Simulation summary

formula	space group	case	functional	result
AgHgCdTe$_3$	C2/m, No. 12	-	r2SCAN+rVV10	D$_{calc}$ 6.96 g/cc; decomposition energy ΔE$_d$ (compound minus competing phases) 91 meV/atom; energy of cohesion 2.28 eV/atom; DOS at the Fermi level 0.42 per eV per atom
MnNi2Pt3	Cmmm	-	r²SCAN	D$_{calc}$ 15.39 g/cc; decomposition energy ΔE$_d$ (compound minus competing phases) 2 meV/atom; energy of cohesion 5.28 eV/atom; DOS at the Fermi level 0.58 per eV per atom
CdZnTe2	I-42d	(001) surface	r²SCAN	E$_{surf}$ 0.39 J m⁻²
Sc$_3$Sb$_5$O$_{12}$	I-43m, No. 217	-	r²SCAN	average surface energy of the equilibrium crystal shape 0.77 J m⁻²; equilibrium morphology flatness 1; elongation of the Wulff shape 1; sphericity of the Wulff shape 0.96; energy of formation for a particle 5 nanometres in size -2.230 eV/atom